Compound & Symmetry & Method & Remark & Formation energy [eV/atom] \\
\hline
Mo1 N6 Ti1 Zr4 & P3m1 & HSE06 hybrid DFT & doubtful: it includes the strain energy of another functional's geometry & -1.51 \\
Ba2 Ga1 O6 Ta1 & P4/mmm & HSE06 hybrid DFT & doubtful: it includes the strain energy of another functional's geometry & -2.83 \\
Ba1 Ni2 O7 Si2 & I4/mmm & r2SCAN+rVV10 & not the ground state & -2.21 \\
Al2 As1 In2 P1 Sb2 & Fmm2 & MACE-MPA-0 (machine-learned potential) & - & -0.23 \\
Cl4 Fr2 Sn1 & I4/mmm & MS0 & - & -1.66 \\
Ag1 Ca1 P1 & P63/mmc & DFT-LDA & - & -0.82 \\
Al1 B1 N4 Sc2 & P3m1 & RPA@r2SCAN & - & -1.14 \\
HfZr5N2 & C2 & DFT (PBEsol) & - & -1.03 \\
Al1 Na1 P2 S6 & C2 & r2SCAN+D3(BJ)-ATM & - & -0.82 \\
Ga1 N3 Sc2 & C2/m & r2SCAN meta-GGA & - & -1.48 \\
Pb3 Si2 & R-3m & DFT-LDA & - & 0.33 \\
B1 Mg1 Pt1 Rh2 & P4/mmm & AM05 & - & -0.44 \\